Compound  Symmetry  Case  Method  Remark  Result
ordered Ge2.5Si2.5C  P1, No. 1  -  HSE06  -  mean density of states in a window of roughly ±0.4 eV centred on E_F 0.065 states/eV per atom
Ti4SnTe8  I-4m2, No. 119  -  LDA  -  mean density of states in a window of roughly ±0.4 eV centred on E_F 0.775 states/eV per atom; near-E_F spin polarization 32.68 %; largest local magnetic moment (spin contribution) 0.747 μB
Hf3Ru4Fe  P4/mmm  -  PBEsol  -  mean density of states in a window of roughly ±0.4 eV centred on E_F 0.461 states/eV per atom; near-E_F spin polarization 4.38 %; largest local magnetic moment (spin contribution) 3.168 μB
Ca5GaGe2  I4/mcm, No. 140  neutral Ge(Ga) center, supercell size: 32 atoms  HISS  doubtful: the average over energy may be far from the value at the Fermi level itself, and can even change the other way  mean density of states in a window of roughly ±0.4 eV centred on E_F 0.417 states/eV per atom